Ir(C2H4)2Cp/O3/H2 thermal ALD process for Ir on Ir(211), doses: 10 Pa for 2 s then 100 Pa for 10 s then 100 Pa for 10 s, with 5 s purges by a mean-field microkinetic model on optB88-vdW//rev-vdW-DF2 (worse than guessing on published processes) (remark: this model missed its lab check; every site acts as a step edge in the model; the precursor already loosens a ligand as it lands; the model has no sink for the precursor's carbon, so any that stays limits growth; self-limited growth; the outcome rests on a by-product's vapour pressure, which is very unsure) => net Ir GPC at 400 °C 0.98 atoms/nm²